[r2SCAN+D3(BJ)] rhombohedral YOCl: theoretical smallest direct gap = 5.216 eV
[DFT-r2SCAN] In5As2Sb3 (R3m), +0.75% biaxial strain in the (11-20) plane: relative change in the (11-20) interplanar spacing = -0.563 %